orthorhombic InS (Pnnm, #58)
functional: the study of doping limits (r2SCAN+rVV10, against HSE06's band edges)
n-type doping limit (E_CBM − EF): -0.29 eV
p-type pinning level E_pin − E_VBM: 0.09 eV

hexagonal perovskite Ba5Ta4O15
functional: the study of doping limits (r2SCAN, against HSE06's band edges)
n-type doping limit (E_CBM − EF): -0.05 eV
p-type pinning level E_pin − E_VBM: 1.26 eV

cubic antiperovskite Sr3BiN
functional: the study of doping limits (r2SCAN+rVV10, against HSE06's band edges)
n-type doping limit (E_CBM − EF): -0.93 eV
p-type pinning level E_pin − E_VBM: 0.05 eV
larger of the n-type and p-type doping limits: 0.05 eV

ZnPdP2O7 (Imma, #74)
functional: the study of doping limits (r2SCAN, against HSE06's band edges)
n-type doping limit (E_CBM − EF): 0.83 eV
p-type pinning level E_pin − E_VBM: -0.94 eV
doping limit (lesser of n-type and p-type): -0.94 eV

calciotantite (CaTa4O11)
functional: the study of doping limits (r2SCAN, against HSE06's band edges)
n-type doping limit (E_CBM − EF): 0.28 eV
p-type pinning level E_pin − E_VBM: 1.80 eV

ErBi2O4I (P4/mmm, #123)
functional: the study of doping limits (r2SCAN, against HSE06's band edges)
n-type doping limit (E_CBM − EF): -0.32 eV
p-type pinning level E_pin − E_VBM: 0.36 eV

SiSe2 (P21/c, #14)
functional: the study of doping limits (r2SCAN+rVV10, against HSE06's band edges)
n-type doping limit (E_CBM − EF): -0.239 eV

Ca5Ga6O14 (Cmc21, #36)
functional: the study of doping limits (r2SCAN, against HSE06's band edges)
n-type doping limit (E_CBM − EF): 0.30 eV
p-type pinning level E_pin − E_VBM: 1.25 eV

Sr2ZnP2 (Cmc21)
functional: the study of doping limits (r2SCAN+rVV10, against HSE06's band edges)
n-type doping limit (E_CBM − EF): 0.168 eV
p-type pinning level E_pin − E_VBM: -0.26 eV

Ag2HgSnSe3S (Cm)
functional: the study of doping limits (r2SCAN+rVV10, against HSE06's band edges)
n-type doping limit (E_CBM − EF): -0.11 eV
p-type pinning level E_pin − E_VBM: 0.27 eV

ZnGaAlS4 (I-4, #82)
functional: the study of doping limits (r2SCAN, against HSE06's band edges)
n-type doping limit (E_CBM − EF): 1.12 eV
p-type pinning level E_pin − E_VBM: 1.22 eV
larger of the n-type and p-type doping limits: 1.22 eV

LiBeP (P4/nmm, #129)
functional: the study of doping limits (r2SCAN, against HSE06's band edges)
n-type doping limit (E_CBM − EF): 0.35 eV
p-type pinning level E_pin − E_VBM: -0.68 eV

Sr8Ga8O19 (Cm, #8)
functional: the study of doping limits (r2SCAN, against HSE06's band edges)
n-type doping limit (E_CBM − EF): 0.72 eV
p-type pinning level E_pin − E_VBM: 1.62 eV

Sb4Te3Se3 (Cm, #8)
functional: the study of doping limits (r2SCAN+rVV10, against HSE06's band edges)
n-type doping limit (E_CBM − EF): 0.06 eV
p-type pinning level E_pin − E_VBM: -0.55 eV

BaTi6O13 (P-1, #2)
functional: the study of doping limits (r2SCAN, against HSE06's band edges)
n-type doping limit (E_CBM − EF): 0.13 eV
p-type pinning level E_pin − E_VBM: 1.80 eV

As2O5 (P212121, #19)
functional: the study of doping limits (r2SCAN, against HSE06's band edges)
n-type doping limit (E_CBM − EF): -1.12 eV
p-type pinning level E_pin − E_VBM: 1.36 eV

CdZn3Se4 (P-43m, #215)
functional: the study of doping limits (r2SCAN+rVV10, against HSE06's band edges)
n-type doping limit (E_CBM − EF): -0.22 eV
p-type pinning level E_pin − E_VBM: -0.37 eV

CsGeTaS5 (P-1, #2)
functional: the study of doping limits (r2SCAN+rVV10, against HSE06's band edges)
n-type doping limit (E_CBM − EF): -0.34 eV

K2HgSnSe4 (I-42m, #121)
functional: the study of doping limits (r2SCAN+rVV10, against HSE06's band edges)
n-type doping limit (E_CBM − EF): 0.35 eV

BeZnSn2As4 (I-42m, #121)
functional: the study of doping limits (r2SCAN, against HSE06's band edges)
n-type doping limit (E_CBM − EF): -0.39 eV
p-type pinning level E_pin − E_VBM: -0.18 eV

Ruddlesden-Popper SrLa2Al2O7 (I4/mmm)
functional: the study of doping limits (r2SCAN, against HSE06's band edges)
n-type doping limit (E_CBM − EF): 0.13 eV
p-type pinning level E_pin − E_VBM: 1.50 eV

Cs2ZnZrSe4 (Fddd)
functional: the study of doping limits (r2SCAN+rVV10, against HSE06's band edges)
n-type doping limit (E_CBM − EF): 0.831 eV
p-type pinning level E_pin − E_VBM: 0.07 eV

Sr2GaGeP (P21/m, #11)
functional: the study of doping limits (r2SCAN, against HSE06's band edges)
n-type doping limit (E_CBM − EF): -0.66 eV
p-type pinning level E_pin − E_VBM: -0.23 eV
doping limit (lesser of n-type and p-type): -0.66 eV

orthorhombic MgSiN2
functional: the study of doping limits (r2SCAN, against HSE06's band edges)
n-type doping limit (E_CBM − EF): 0.83 eV
p-type pinning level E_pin − E_VBM: 0.65 eV
doping limit (lesser of n-type and p-type): 0.65 eV